Simulation summary

HfAg₂Zn intermetallic in Fm-3m, cubic; DFT-r2SCAN (remark: metallic, and in good metals electrons carry most of the heat); electronic thermal conductivity by Wiedemann Franz at 300 K 28 W/(m K); bulk over shear modulus 5.17; longitudinal sound speed 3.81 km/s; transverse sound speed 1.49 km/s; mean sound speed 1.69 km/s; Debye temperature 195 K; minimum lattice thermal conductivity 0.57 W/(m K)
B₂SiV₅ in I4/mcm, tetragonal; DFT-r2SCAN (remark: metallic, and in good metals electrons carry most of the heat); electronic thermal conductivity by Wiedemann Franz at 300 K 32 W/(m K); bulk over shear modulus 1.29; longitudinal sound speed 9.24 km/s; transverse sound speed 5.71 km/s; mean sound speed 6.30 km/s; Debye temperature 841 K; minimum lattice thermal conductivity 2.3 W/(m K)
rutile-type iridium oxide; DFT-r2SCAN (remark: metallic, and in good metals electrons carry most of the heat); electronic thermal conductivity by Wiedemann Franz at 300 K 85 W/(m K); bulk over shear modulus 2.75; longitudinal sound speed 6.16 km/s; transverse sound speed 3.05 km/s; mean sound speed 3.42 km/s; Debye temperature 464 K; minimum lattice thermal conductivity 1.4 W/(m K)
Fe₃Co₄Al intermetallic in P4/mmm, tetragonal; DFT-r2SCAN (remark: metallic, and in good metals electrons carry most of the heat); electronic thermal conductivity by Wiedemann Franz at 300 K (PBEsol) 170 W/(m K); bulk over shear modulus 1.67; longitudinal sound speed 6.84 km/s; transverse sound speed 3.95 km/s; mean sound speed 4.38 km/s; Debye temperature 579 K; minimum lattice thermal conductivity 1.6 W/(m K)
W2C in Pnnm; DFT-r2SCAN (remark: metallic, and in good metals electrons carry most of the heat); electronic thermal conductivity by Wiedemann Franz at 300 K 33 W/(m K); bulk over shear modulus 2.00; longitudinal sound speed 5.89 km/s; transverse sound speed 3.22 km/s; mean sound speed 3.59 km/s; Debye temperature 462 K; minimum lattice thermal conductivity 1.3 W/(m K); vs lab value: W2C (phase not stated): Debye temperature 330 K
Fe₅B₂ (iron boride) in Cmmm, orthorhombic; DFT-r2SCAN (remark: metallic, and in good metals electrons carry most of the heat); electronic thermal conductivity by Wiedemann Franz at 300 K (PBEsol) 43 W/(m K); bulk over shear modulus 1.69; longitudinal sound speed 7.12 km/s; transverse sound speed 4.10 km/s; mean sound speed 4.55 km/s; Debye temperature 635 K; minimum lattice thermal conductivity 1.9 W/(m K)
La2NiRh3 in R-3m; DFT-r2SCAN (remark: metallic, and in good metals electrons carry most of the heat); electronic thermal conductivity by Wiedemann Franz at 300 K 23 W/(m K); bulk over shear modulus 3.44; longitudinal sound speed 4.38 km/s; transverse sound speed 2.00 km/s; mean sound speed 2.26 km/s; Debye temperature 256 K; minimum lattice thermal conductivity 0.68 W/(m K)
ZrNiAuAl intermetallic in P-3m1, trigonal; DFT-r2SCAN (remark: metallic, and in good metals electrons carry most of the heat); electronic thermal conductivity by Wiedemann Franz at 300 K 19 W/(m K); bulk over shear modulus 2.19; longitudinal sound speed 5.12 km/s; transverse sound speed 2.73 km/s; mean sound speed 3.05 km/s; Debye temperature 356 K; minimum lattice thermal conductivity 0.91 W/(m K)